DFT results

* Sn_In-H complex near the a-HfO2/a-In3GaZn2O8 interface, 3.1 Å into the amorphous In3GaZn2O8 from interface 1: r2SCAN meta-GGA (remark: one site in one model; not checked against measurements) binding energy (positive if bound) relative to interstitial H 6.3 Å into the amorphous In3GaZn2O8, Fermi level at the VBM of amorphous In3GaZn2O8 -0.20 eV, binding energy relative to interstitial H 6.3 Å into amorphous In3GaZn2O8, bound positive, midgap Fermi level of amorphous In3GaZn2O8 -0.20 eV, H dissociation energy to interstitial H 6.3 Å into a-In3GaZn2O8, E_F at the CBM of a-In3GaZn2O8 -0.20 eV